1. m-HfO2, V_O–Nb_Hf center, on O bonded to 3 Hf at 2.08 Å on average, magnetization 1 μB per cell at charge -2 and 2 μB per cell at charge -3, not the lowest-energy form at charge -2: HSE (remark: a lower electronic state was found; the spin is unsure; such values missed their lab check) relaxation energy (charge -2, from the geometry of charge -3) 0.76 eV, Huang Rhys factor (charge -2, from the geometry of charge -3) 26, effective phonon energy (charge -2, along the -2/-3 configuration coordinate) 21 meV, relaxation energy (charge -3, from the geometry of charge -2) 0.90 eV, Huang Rhys factor (charge -3, from the geometry of charge -2) 29, effective phonon energy (charge -3, along the -2/-3 configuration coordinate) 24 meV